Computed values

According to HSE06 on r2SCAN geometries, a Zn atom (bonded to 4 O and 1 H; to 4 O without the defect; 2.06 Å from the defect) at interstitial H (charge -1; as H on metal; nearest metals Zn at 1.7 Å, Zn at 2.1 Å, Ga at 2.5 Å, In at 3.2 Å and Zn at 3.4 Å) in amorphous In-Ga-Zn oxide (In:Ga:Zn = 1:3:2) (remark: such values missed their lab check; a learned potential made the glass; usually not the lowest form at this charge) has an electric quadrupole interaction constant C_Q(⁶⁷Zn) of 18.1 MHz.